When monoclinic La2YIn3Te6 in C2/m is calculated with SevenNet-0 (machine-learned potential), the cell volume per atom is 37 Å^3/atom.
We ran BEEF-vdW on AlB4P5 in Imm2 (remark: doubtful) and found that its CBM effective mass is 0.33 m₀.
We ran DFT (PBEsol) on Cu2Cr3NbS8 in R-3m and found that its magnetic moment is 0.5 μB per atom.
We ran PET-OMat-S (machine-learned potential) on BaFeN3 in Pmc21 (remark: without LO-TO splitting) and found that its highest phonon wavenumber at q = 0 (without LO–TO splitting) is 1883 cm-1.
When monoclinic Pt10NiPd in Cm is calculated with hybrid DFT (HSE06), the magnetic moment is 0.5 μB per atom.
We ran rigid-ion Morse (force field) on Zn4Si3GeO12 in P-1 (at 2.5 GPa) and found that its cell volume per atom is 9 Å^3/atom.
We ran DFT (r2SCAN) on trigonal IrCoCu2Al6 in P3m1 and found that its cell volume per atom is 15 Å^3/atom.
When orthorhombic C6H11NO2 in Pna21 (at p = 2 GPa) is calculated with rVV10, the hole conductivity effective mass (directional harmonic mean) is 2.003 m₀.